- ScIn2S4 (Imma), point defect Al_In (4-fold site), substituted fraction x = 1/8: GGA-PBEsol electronic density of states near the Fermi level (within about 0.4 eV) 0.355 states/eV per atom
- Cd6S5Se (R3), neutral point defect S_i, 24-atom host supercell, chemical potentials taken from the elemental phases: rev-vdW-DF2 (remark: doubtful: it includes the strain energy of another functional's geometry) defect formation enthalpy ΔHf 1.30 eV
- Ir3Zn (Imm2), (100) surface, 5.4 Å thick film: r²SCAN WF 4.92 eV
- Ti4Ta4W3 (C2/m), (110) surface, 13.4 Å thick film: r²SCAN average nearest-neighbor distance 2.664 Å, film thickness t from the outermost nuclear positions 12.61 Å, shortest interatomic distance 2.607 Å